near-interfacial H_i defect in an a-HfO2/a-InGa3Zn2O8 stack, distance to interface 2 = 3.8 Å, in a-HfO2, CN(O) = 1 at q = +1, CN(Hf) = 3 at q = -1 by HSE06 (remark: one site in one model; one charge is only metastable; this method missed its lab check; includes rebonding) → vertical charge transition level above the VBM of amorphous InGa3Zn2O8 (charge 0 → +1) 0.81 eV, E_relax after vertical transition (0 → +1) 4.72 eV, ΔQ (+1/0) 6.8 amu^½ Å
V_O near the a-Al2O3/a-InGa3Zn2O8 interface, site with 2 Al and 1 Ga neighbors in amorphous Al2O3, 1.2 Å away from interface 1 by HSE06 (remark: one site in one model; a metastable level; includes a wider rearrangement of the stack; not converged with the cell's size; this method missed its lab check; includes rebonding) → vertical charge transition level above the VBM of amorphous InGa3Zn2O8 (charge 0 → +1) 1.19 eV, E_relax after vertical transition (0 → +1) 1.51 eV, ΔQ (+1/0) 14.8 amu^½ Å